Computed values

r2SCAN+rVV10 predicts that CO on mono-Br-terminated Si(100)-(2×1), both dimer atoms carrying one Br each (associative (non-dissociative) adsorption at 0.85 nm⁻²) has a surface preparation energy (distortion to the adsorption geometry) of 0.00 eV, an adsorbate deformation energy of 0.00 eV, an interaction energy of the deformed adsorbate and surface of -0.12 eV, a nonlocal dispersion contribution to the adsorption energy of -0.07 eV, a ΔZPE of adsorption of 0.01 eV and an ω_max of the adsorbate (harmonic) of 2187 cm^-1.
r2SCAN+rVV10 gives adsorption structure of PH3 on bare, non-hydroxylated β-Si3N4(10-10) (associative (non-dissociative) adsorption at 0.76 nm⁻²) a surface preparation energy (distortion to the adsorption geometry) of 0.37 eV, an adsorbate deformation energy of 0.19 eV, an interaction energy of the deformed adsorbate and surface of -1.88 eV, a nonlocal dispersion contribution to the adsorption energy of -0.15 eV, a ΔZPE of adsorption of 0.09 eV and an ω_max of the adsorbate (harmonic) of 2499 cm^-1.
r2SCAN+rVV10 predicts that Re(0001) with adsorbed NH2 and no other surface species or termination layer (associative (non-dissociative) adsorption at 0.95 nm⁻²) has a surface preparation energy (distortion to the adsorption geometry) of 0.25 eV, an adsorbate deformation energy of 0.02 eV, an interaction energy of the deformed adsorbate and surface of -3.61 eV, a nonlocal dispersion contribution to the adsorption energy of -0.18 eV, a ΔZPE of adsorption of 0.20 eV and an ω_max of the adsorbate (harmonic) of 3508 cm^-1.
r2SCAN+rVV10 predicts that octafluorocyclobutane adsorbed on bare hexagonal La2O3(0001) (associative (non-dissociative) adsorption at 0.83 nm⁻²) has a surface preparation energy (distortion to the adsorption geometry) of 0.00 eV, an adsorbate deformation energy of 0.02 eV, an interaction energy of the deformed adsorbate and surface of -0.61 eV and a nonlocal dispersion contribution to the adsorption energy of -0.34 eV.